NaBiSeS [R3m] by r2SCAN+rVV10 => energy of formation -0.87 eV per atom
CaMg2Zn2In2 [R-3m] by r2SCAN => energy of formation -0.25 eV per atom
Zr2MnAg [P4/mmm] by r2SCAN => energy of formation -0.06 eV per atom
YPd2In2 [P4/nmm] by r2SCAN => energy of formation -0.67 eV per atom
Li2HfN2 [P-3m1] by r2SCAN => energy of formation -1.36 eV per atom
TlPuSn2I8 [P2/m] by r2SCAN+U => energy of formation -0.85 eV per atom
CsYP2Se7 [C2] by r2SCAN+rVV10 => energy of formation -0.84 eV per atom
Ni8Ir2Ga [C2/m] by r2SCAN => energy of formation -0.08 eV per atom
NH4HF2 [Pmna] by r2SCAN+rVV10 => energy of formation -1.18 eV per atom [experimental value: formation enthalpy -191.9 kcal/mol, or -1.04 eV/atom (solid, single crystal, 298 K)]
Zr2Ga2Al [C2/m] by r2SCAN => energy of formation -0.66 eV per atom
Cu3InS4 [I-42m] by r2SCAN => energy of formation -0.47 eV per atom
BaCaPt2Sn2 [P-3m1] by r2SCAN => energy of formation -0.91 eV per atom
La3MgNi3 [Cmcm] by r2SCAN => energy of formation -0.21 eV per atom
SrIn3 [Cmcm] by r2SCAN => energy of formation -0.44 eV per atom
Ac2HgO2S2 [P-3m1] by r2SCAN+rVV10 => energy of formation -2.43 eV per atom
Sb8S3 [R-3m] by r2SCAN+rVV10 => energy of formation -0.09 eV per atom
Ir4Pt [I4/m] by r2SCAN => energy of formation 0.05 eV per atom
Na2CaV4O12 [P4/nbm] by r2SCAN => energy of formation -2.66 eV per atom
CaSc2TiO6 [R3] by r2SCAN => energy of formation -3.58 eV per atom
Rb2Cu2HfTe4 [C222] by r2SCAN+rVV10 => energy of formation -0.85 eV per atom
Ca2Ag3Al2 [C2/m] by r2SCAN => energy of formation -0.25 eV per atom
Y8CoSn2 [C2/m] by r2SCAN => energy of formation -0.34 eV per atom
Pd12AlSb3 [P4/mmm] by r2SCAN => energy of formation -0.43 eV per atom
La2Ga2BrCl [P3m1] by r2SCAN+rVV10 => energy of formation -1.62 eV per atom